## MgH2 in Pnma
vdW-DF results
E − E<sub>rutile</sub>: 130.2 meV/atom

## rutile GeO2 in P42/mnm, started as Pnnm
LDA (VWN) results
remark: doubtful: it includes the strain energy of another functional's geometry
E − E<sub>rutile</sub>: -0.01 meV/atom